DFT results

- Tl2BaTe2 [R-3m]: HSE06 with spin-orbit coupling where it matters, averaged at 300 K, over all directions direction-averaged hole mass from HSE06 0.31 m_e
- Cs3CuSiSe4 [No. 8], temperature: 300: Boltzmann equation in the hybrid HSE06 mean relative phonon linewidth at 300 K (BTE, HSE06) 9.61 %
- KMn2HTe2 [No. 59]: r2SCAN+rVV10 maximum local moment m_max 3.49 μ_B, Js 0.00 T, energy gain of the FM state over the most stable alternative spin configuration -174 meV per magnetic atom
- FeSi-type RhSn, (210) surface: DFT-r2SCAN work function Φ 4.5 eV
- Tm3O4F [No. 15], temperature: 300: DFT-r2SCAN κph ∥ c (300 K, BTE, r2SCAN) 6.73 W m⁻¹ K⁻¹
- Ag2HgSnTe4 [No. 82]: r2SCAN+rVV10 calculated density 6.51 g/cm3, energy relative to the most stable decomposition products 16 meV atom⁻¹, atomisation energy per atom 2.71 eV atom⁻¹
- Nb2MoSiTe6 [Pnma]: r2SCAN+rVV10 calculated density 6.89 g/cm3, energy relative to the most stable decomposition products 7 meV atom⁻¹, atomisation energy per atom 4.42 eV atom⁻¹
- Zr3Nb2Zn [P4mm]: DFT-r2SCAN calculated density 7.28 g/cm3, energy relative to the most stable decomposition products 27 meV atom⁻¹, atomisation energy per atom 5.30 eV atom⁻¹, DOS(EF) 1.00 per eV per atom
- CaMnO3 [Pnma]: harmonic phonons (r2SCAN, with PBEsol+U's Born charges) minimum optical phonon frequency at q = 0 (r2SCAN, imaginary given as negative) 151 cm-1, highest zone-centre mode frequency from r²SCAN, neglecting LO–TO splitting 778 cm-1, lowest phonon frequency at cell-doubling wave vectors from r2SCAN (negative values denote imaginary modes) 106 cm-1, r²SCAN minimum phonon frequency (negative if imaginary, otherwise set to 0) 0 cm-1, maximum phonon frequency (r2SCAN) 781 cm-1, mean phonon wavenumber at the r²SCAN level 366 cm-1
- AuAlO2 [R-3m], temperature: 300: DFT-r2SCAN κph ∥ c (300 K, BTE, r2SCAN) 35.51 W m⁻¹ K⁻¹
- MgCo2 [No. 227]: phonons alone in PBEsol, with the spins held in order, at 300 K resistivity due to electron-phonon scattering at 300 K 8.16 uOhm cm, phonon-limited electron mean free path at 300 K 19.2 nm
- CdAl2Te4 [Pmm2]: r2SCAN+rVV10 modulus of elasticity in shear 15 GPa, Young's modulus 40 GPa